{"formula": "hexagonal Ti₃Se₄", "sg": "P6₃/m", "case": "V(Se)[0] defect (6-fold site), 28-atom simulation cell, Se-rich chemical potentials", "xc": "PET-MAD-S 1.6 (machine-learned potential)", "formation energy [eV]": 3.75}
{"formula": "orthorhombic FePdNi(010) surface", "sg": "Imm2", "case": "slab thickness = 8.8 Å", "xc": "PBEsol", "work function [eV]": 4.67}
{"formula": "orthorhombic SnPb₃SSe₂Te", "sg": "Pmmm", "xc": "PBEsol", "remark": "doubtful: the cell and its end members may not have kept one structure", "energy of mixing from Pb4SSe2Te and Sn4SSe2Te in the Pmmm structure [meV/atom]": -3.036}
{"formula": "monoclinic Sn₂PbSi", "sg": "P2₁/m", "case": "Ga(Pb) defect, substituted fraction x = 1/8", "xc": "r2SCAN", "substitution energy [eV]": -0.39}